With PBEsol at r2SCAN's lattice, we obtain for a substitutional carbon impurity next to oxygen in an interstitial position in c-silicon (charge 0, Cs symmetry, local vibrational mode: the highest of 5, an asymmetric Si-O-Si stretch) an ω_harm (64-site cell, 1 k-point) of 1087 cm^-1.
With rev-vdW-DF2, we obtain for the band of the rock of CH3 bonded to N (mixed with the rock of CH3 bonded to C; the lower in wavenumber of 2 such; 4 modes per cell) at the reacting site after the step O-H* + O-Hf(NEtMe)3* → (O)2Hf(NEtMe)2* + HNEtMe (earlier: Hf(NEtMe)4 binds at O-H and loses NEtMe as HNEtMe) on amorphous SiO2 with 4.1 OH per nm² (1.5 nm² cell) (remark: such values missed their lab check in r2SCAN+rVV10; one small patch, and a learned potential made the glass; the product may have lower forms) an intensity-weighted harmonic frequency ΣI_iω_i/ΣI_i of 1079 cm^-1.